{"formula": "amorphous InGaZnO4 (cooled at 270 K/ps)", "case": "Zn atom (bonded to 4 O; 3.31 Å from the defect) at interstitial H (charge +1; as a hydroxyl; nearest metals Zn at 2.5 Å, Zn at 2.5 Å, In at 2.7 Å, Ga at 3.0 Å and Ga at 3.0 Å)", "xc": "r²SCAN", "remark": "not checked against measurements; a learned potential made the glass; without the cell's charged background, about 0.2 eV higher per unit of positive charge; with the core hole its sign may differ", "initial-state ΔBE(Zn 1s) vs. the Zn mean in the defect-free film [eV]": -0.01, "initial-state contribution to the Zn 1s binding energy shift, referenced to the same atom with no defect present [eV]": 0.10}